DFT results

Calculations on surface decomposition of TiBr4* to TiBr3* + Br* on the Si termination of TiSi2(111) in the C54 phase with harmonic transition-state theory on optB88-vdW//rev-vdW-DF2 (remark: the same calculation in rev-vdW-DF2 missed its lab check on barriers) yield a log10 of the forward rate constant in s⁻¹ (200 °C) of 10.0, a log10 of the forward rate constant in s⁻¹ (300 °C) of 10.4, a log10 of the forward rate constant in s⁻¹ (400 °C) of 10.7, a log10 of the backward rate constant in s⁻¹ (300 °C, per site at unit coverages) of 8.4 and a log10 of the reaction probability per collision from the gas (300 °C) of 0.0.
With harmonic transition-state theory on rev-vdW-DF2, we obtain for the reaction Ru(EtCp)(dmpd)* + H* → Ru(dmpd)* + EtCpH* on Ru(0001) precovered with 5.0 H per nm² (1.59 nm² cell, EtCpH: 1-ethylcyclopentadiene, dmpd: 2,4-dimethylpentadienyl) (remark: this method missed its lab check on clean surfaces' barriers; the search may have missed a lower arrangement of the layer; the path may rise further; only an estimate, as no saddle converged; may be too fast, as any rise to the separated fragments isn't counted) a log10 of the forward rate constant in s⁻¹ (200 °C, per site at unit coverages) of 0.6, a log10 of the forward rate constant in s⁻¹ (300 °C, per site at unit coverages) of 2.8 and a log10 of the forward rate constant in s⁻¹ (400 °C, per site at unit coverages) of 4.3.